Simulation summary

NaErMo$_{2}$O$_{8}$ (sodium erbium molybdenum oxide) [I-4, #82] | r2SCANh (remark: 4f moments left out) | magnetic moment per atom 0.00 μB/atom
SnGeO$_{4}$ [I-4, #82] | r2SCAN+rVV10 | interband spacing to the next-higher band at the electron band edge 4.99 eV | minimum splitting between the top two valence bands near the VBM 0.00 eV | m$_{h}$* along the lightest direction 7.08 m₀ | hole effective mass in the heaviest direction 9.68 m₀ | absolute VBM offset between spin channels 0.00 eV | VB1–VB2 splitting at the VBM 0.21 eV
KLiZnO2 [C2/m] | r²SCAN | formation energy from the elements -1.72 eV/atom
Na$_{2}$PdO$_{2}$ (sodium palladium oxide) [Immm, #71] | r²SCAN | bulk modulus B$_{0}$ 76 GPa